Computed values

Crystal; Space group; Case; Method; Remark; Result
silicon dioxide; P3121, No. 152; (0001) face, α-quartz structure, 16.2 Å slab, cut between atomic planes 0.54 Å apart, with O outermost on both sides, reconstructed in a cell of 4.91 × 8.51 Å, for the outermost O atom; r²SCAN; "may depend on the slab's thickness; the slab may have begun to change phase, so it may depend on the thickness"; "q_Bader -1.62 e; d_min(O-Si) 1.61 angstrom"
gas-phase dissociative electron attachment e⁻ + ZnEt(OMe) → ZnEt⁻ + OCH3; -; -; ωB97M-V//ωB97X-D3(BJ); not checked against measurements; 0 K thermochemical threshold energy 2.83 eV
ordered Hf0.5Zr0.5O2; Pc, No. 7; H interstitial defect neighboring an O vacancy (H_{i}–V_{O}), polar orthorhombic phase, Hf and Zr in alternate (001) planes, charge -3, at a 3-fold site of O, C1 symmetry, local vibrational mode: the 3rd highest of 3; RPBE at r²SCAN's lattice; may lie within the host's longitudinal optical band; harmonic frequency calculated in the 96-atom host supercell with one k-point 755 1/cm
bare (0001) face of cobalt; -; "tetrakis(dimethylamido)hafnium adsorbed on a full inhibitor layer of acetylacetone (enol) (bound by Hacac → C5H7O2* + ½ H2; 2.7 per nm²), less one molecule per cell,, 1.47 nm² supercell"; r²SCAN+rVV10; not checked against measurements; ΔE_ads for the molecularly adsorbed state (negative = stable) -0.73 eV
wurtzite GaN alloyed with Sc at 50% of the cation sites; -; fully relaxed Ga24Sc24N48 supercell, one special quasi-random structure; LDA; not checked against measurements; thickness-mode electromechanical coupling coefficient kt² 31.8 %
hydrogenated amorphous silicon nitride (SiN:H) with 20% H (modelled as Si44N62H26); -; one CH4 molecule, at one cell's lowest site, centred 3.08 Å from the nearest atom of the undisturbed glass, closest contact H to H 2.53 Å, at rest; r²SCAN+rVV10; the glass is a bond-switching model; "highest harmonic vibrational wavenumber of the guest in the rigid glass 3130 1/cm; ω_harm of the guest (2nd highest mode, fixed host) 3120 1/cm; 3rd highest harmonic frequency of the guest (host atoms fixed) 3110 1/cm; 4th highest guest harmonic frequency in the frozen-host approximation 2990 1/cm; 5th highest guest harmonic frequency in the frozen-host approximation 1540 1/cm; 6th highest guest harmonic frequency in the frozen-host approximation 1530 1/cm"
two-atom system of uncharged O and Ni in free space; -; pair potential normalized to the Coulomb repulsion of the bare nuclei, lowest electronic state obtained; scalar-relativistic r²SCAN; not checked against measurements; "screening function φ(0.9 Å) 0.0110; screening function φ(1 Å) 0.00651; screening function φ(1.1 Å) 0.00325; screening function φ(1.2 Å) 0.000993; screening function φ(1.3 Å) -0.000498; screening function φ(1.4 Å) -0.00142"
decomposition of adsorbed Al(C2H5)3 to adsorbed Al(C2H5)2 and adsorbed C2H5 on Al/Ir-terminated IrAl(110); -; -; harmonic transition-state theory on r²SCAN+rVV10//rev-vdW-DF2; "the same calculation in rev-vdW-DF2 missed its lab check on barriers; it probably has a faster way to split; no saddle, as the path falls straight to the products"; "log10(k_rev/s⁻¹) at 300 °C, per site at unit coverages 7.3; base-10 logarithm of the reactive sticking coefficient at 300 °C 0.0"